Computed values

Rh$_2$Ru$_4$MoTa (space group P4/mmm, tetragonal) by BEEF-vdW → cell volume per atom 15 A^3/atom
LaSrO$_4$ (space group Cm, monoclinic), ε$_{biax}$ = +0.75% in the (100) plane by PET-OMat-S (machine-learned potential) → cell volume per atom 17 A^3/atom
TiHfCSb (space group P$\bar{6}$m2, hexagonal) by r²SCAN → cell volume per atom 16 A^3/atom
Sr$_2$CaSb$_2$ (space group P$\bar{3}$m1, trigonal) by vdW-DF3-opt1 → cell volume per atom 35 A^3/atom
SrLaAg2Ga2 (space group P-3m1) by vdW-DF-cx → cell volume per atom 24 A^3/atom
ZnAg$_2$Pd$_2$ (space group I4/mmm, tetragonal) by optB88-vdW → cell volume per atom 16 A^3/atom
Sc$_2$S$_3$ (space group C2/m, monoclinic) by GGA-PBEsol → cell volume per atom 21 A^3/atom
ordered Sc$_{0.4}$In$_{0.4}$Al$_{0.2}$N (space group R3m, rhombohedral) by PET-OMAD-S+D3(BJ) (machine-learned potential) → cell volume per atom 11 A^3/atom
Mo$_5$Ta (space group P2/m, monoclinic), +2% [100] uniaxial strain by EAM (force field) → cell volume per atom 16 A^3/atom
ThK$_2$I$_2$Br$_4$ (space group C2/m, monoclinic) by r2SCAN+D3(BJ) → cell volume per atom 43 A^3/atom
Ag4AuSn (space group C2) by r²SCAN → cell volume per atom 18 A^3/atom
SnInCuTe$_3$Se (space group P1, triclinic) by WC → cell volume per atom 31 A^3/atom